crystal, space group, system, method, remark, result
ordered Fe3Ge0.5Si0.5, P4/mmm, -, r²SCAN, -, mass density 7.77 g/cc; E_hull (compound itself excluded from the hull) 40 meV/atom; cohesive energy E_c 4.67 eV per atom; electronic density of states at the Fermi level N(E_F) 0.72 per eV per atom
hawleyite (cadmium(II) sulfide), -, "neutral S vacancy (VS), S-rich growth conditions", HSE, -, formation energy 3.17 eV
Zr3Ga2, P4/mbm, (211) face, the study of adsorption in HSE06+D4 (starting from r2SCAN's structures), -, HSE06+D4 adsorption energy of hydrogen -1.41 eV
InB3O6, C2, -, HSE, -, cell volume per atom 12.0 A^3/atom
magnesium tantalate (MgTa2O6), P4_2/mnm, -, PBE0, -, formation energy -2.99 eV per atom
La2Pt4In3, Cmce, -, r²SCAN, -, shear modulus μ 31 GPa; Young's modulus 86 GPa
Pd2AuHg, Fm-3m, (331) face, RPBE, -, surface formation energy 0.76 J/m2
Y2Pt3In5, Cmc2_1, -, r²SCAN, -, formation energy -0.86 eV per atom
Ag2CdSnTe3S, Cm, -, "HSE06 with spin-orbit coupling where it matters, averaged at 300 K, over all directions", -, average effective mass of holes with the HSE06 hybrid functional 0.38 m₀
PdSn7W8O32, C2, (10-1) surface, r²SCAN, perhaps lowered by a distortion, surface formation energy 0.67 J/m2
L12 ScAl3, Pm-3m, (110) surface, r²SCAN, -, surface formation energy 1.56 J/m2
HfSi2O6, Ibam, -, G0W0 with the Bethe-Salpeter equation (from r2SCAN), "estimated for the indirect exciton, with the direct one at 7.35 eV", calculated optical band gap (G0W0-BSE) 7.10 eV
Mn2CoAl2B2, Cmmm, (101) surface, r²SCAN, -, vacuum work function 4.78 eV
La2NiS, C2/m, -, r2SCAN+rVV10, -, cell volume per atom 25.4 A^3/atom
antiperovskite manganese copper nitride, -, -, "r2SCAN, by a search for non-collinear orders", -, net magnetisation with non-collinear spins allowed 6.29 μB per formula unit
ScInS3, I41/amd, -, HSE, -, cell volume per atom 23.4 A^3/atom